{"formula": "Al(CH3)2Cl(ads) → Al(CH3)2(ads) + Cl(ads) on Al/Cu-terminated θ-CuAl2(101)", "xc": "optB88-vdW//rev-vdW-DF2", "remark": "the same calculation in rev-vdW-DF2 missed its lab check; the top lies below the separated reactants or products", "forward barrier E_a,fwd, referenced to the adsorbed reactant [eV]": 0.06, "transition-state energy referenced to the vapor-phase reactant [eV]": -1.24}
{"formula": "amorphous HfO2 on an amorphous InGaZn4O7 substrate", "case": "O vacancy (charge +2; 2.0 Å into the amorphous InGaZn4O7 from the interface; nearest its centre are O at 0.8 Å, Ga at 1.8 Å and Zn at 2.1 Å) in a stack", "xc": "PBEsol on HSE06 geometries", "remark": "atoms' shifts narrowly missed their lab check; one small model of the interface; includes a wider rearrangement of the stack; atoms move off their sites", "mean initial-state O 1s core-electron binding energy shift (ΔCEBE) induced by the defect on 2 atoms lying 3.4 Å from its centre [eV]": 0.29, "defect-induced initial-state O 1s core-level shift for one atom 3.5 Å from the defect center [eV]": 1.12, "defect-induced initial-state O 1s core-level shift for one atom 3.7 Å from the defect center [eV]": -0.38}
{"formula": "(11-20) face of 4H-SiC, initially bare, after adsorbing 11.2 HCl per square nanometre", "case": "1.07 nm² supercell", "xc": "r²SCAN+rVV10", "remark": "a rebuilt layer, which a real surface needn't reach", "mean Bader charge of added H bonded to 1 C [e]": 0.06, "mean H-C bond length for added hydrogen bonded to 1 C [Å]": 1.090}
{"formula": "reaction CH3C(C)NCCHN* → CH3C(C)NC* + HCN* on the Al/Co termination of CoAl(110) precovered by AlCl at 3.3 per nm²", "case": "supercell area of 0.91 nm²", "xc": "rev-vdW-DF2", "remark": "not checked against measurements", "reaction energy at infinite separation of the adsorbed species [eV]": -0.80}
{"formula": "amorphous SiO2 with OH (rearranged, 2.8 HF adsorbed per nm²)", "case": "1.45 nm² supercell", "xc": "RPBE//r²SCAN+rVV10", "remark": "a rebuilt layer, which a real surface needn't reach; one patch of a glass that a learned potential made", "shift of the vacuum level from the unmodified surface, relative to the potential deep in the slab [eV]": 0.47}
{"formula": "polar orthorhombic (Pca21) Hf0.75Zr0.25O2 with Ge on 3.12% of the cation sites", "case": "fully relaxed, single Hf23Zr8GeO64 SQS", "xc": "r²SCAN+rVV10", "effective CN of O": 3.3, "average bond length of O [Å]": 2.122}
{"formula": "wurtzite GaN", "case": "substitutional Mn impurity at the Ga site, RTA at 300 K, q = +2, S = 2/2, n_def = 1×10²⁰ cm⁻³, without phonon–carrier scattering", "xc": "PBEsol (partly with r²SCAN force constants) + T-matrix and Boltzmann transport", "remark": "the same calculation in r2SCAN missed its lab check on dopants that give free carriers; the defect's scattering is probably a little low; leaves out scattering by the defect's spin or reorientation; the change in the bonds probably reaches beyond the atoms calculated; from a small supercell, whose images affect the defect strongly", "frequency below which phonons carry 50% of the heat [THz]": 2.2, "MFP below which phonons contribute 50% of the lattice thermal conductivity [nm]": 830}
{"formula": "beta-Ga2O3", "case": "substitutional S impurity at the O site complexed with a substitutional Li impurity at the Ga site, q = +2, 6-coordinate Ga and 4-coordinate O sites, point group C1 (approximately Cs)", "xc": "r2SCAN", "mean S–O distance (defect S to 2 O neighbours) [Å]": 1.592, "shortest Li–O bond length at the defect [Å]": 1.777, "total spin magnetic moment [μB]": 0}
{"formula": "bare Ru(0001) surface", "case": "band of the antisymmetric C-H stretch of CH3 bonded to In (4 modes per cell) at the reacting site after the step InMe3 → InMe2* + Me*, 1.0 nm² surface cell", "xc": "rev-vdW-DF2", "remark": "such values missed their lab check in r2SCAN+rVV10; the product may have lower forms", "intensity-weighted average harmonic wavenumber [cm⁻¹]": 3046}
{"formula": "rutile GeO2", "sg": "P4_2/mnm", "case": "substitutional Cr impurity at the Ge site, total spin moment of 2 μB in the 0 charge state and 3 μB in the -1 charge state", "xc": "DD-r²SCAN", "total mass-weighted distortion ΔQ (0/-1) [amu^½ Å]": 0.91, "largest single-atom relaxation between charge states 0 and -1 [Å]": 0.07}
{"formula": "Os", "sg": "P6_3/mmc", "case": "vacancy-assisted Be migration, on the Os sublattice, in a pair with one Os vacancy", "xc": "RPBE on r²SCAN geometries", "remark": "the same calculation in r2SCAN missed its lab check on differences between solutes", "Q with thermal equilibrium vacancies [eV]": 5.09, "diffusion activation energy at constant vacancy concentration [eV]": 2.02}
{"formula": "Si–N bond cleavage in Si(NHSiH3)(NH2)2-NHSiH3 (a silicon nitride cluster model) by HF2⁻ with NH4⁺ in aqueous solution", "case": "with 3 extra water molecules treated explicitly, 1 mol L⁻¹ preassembled etchant, via an associative pathway", "xc": "ωB97M-V/SMD//B3LYP-D4", "remark": "this method missed its lab check", "E_elec(PC) rel. to isolated reactants [kJ/mol]": -117.7}
{"formula": "loss of one I atom from adsorbed SiI4 to the Si/Ti-terminated Ti5Si3(0001) surface, leaving SiI3* and I*", "xc": "r²SCAN+rVV10//rev-vdW-DF2", "remark": "not checked against measurements; run without spin, with rev-vdW-DF2's change with spin added; the program warned about an electronic state", "reaction energy at infinite separation of the adsorbed species [eV]": -3.81}
{"formula": "ordered Ga0.25Al0.75P", "sg": "P-43m", "case": "substitutional Zn impurity at the Ga site, atomically ordered alloy, each species in equilibrium with its pure elemental phase", "xc": "HSE06", "remark": "not checked against measurements", "defect formation energy E^f for a mid-gap Fermi level [eV]": 0.68, "equilibrium charge state for a mid-gap Fermi level [e]": -1, "defect formation energy at the valence band maximum (q = -1) [eV]": 1.83}
{"formula": "ligand-exchange pathway from Nb(CH3)Cl4 + Al(CH3)3 to Nb(CH3)2Cl3 + Al(CH3)2Cl in the gas phase", "xc": "ωB97X-D3(BJ)", "r(Nb–Cl) of the reacting bond in the first reactant [Å]": 2.26, "BO_Mayer(Nb–Cl) of the reacting bond in reactant 1": 1.13, "Hirshfeld stockholder charge of the first reactant's niobium atom [e]": 0.75, "length of the reacting Al–C bond in the second reactant [Å]": 1.96, "Mayer bond order of the reacting Al-C bond in the second reactant": 1.05, "Hirshfeld (stockholder) charge of aluminum in the second reactant [e]": 0.59}
{"formula": "GaS", "sg": "P63/mmc", "case": "β-GaS-type structure, in tension along [0001], other stresses relaxed", "xc": "rev-vdW-DF2", "remark": "not checked against measurements", "engineering strain corresponding to the ideal tensile strength [%]": 8.6}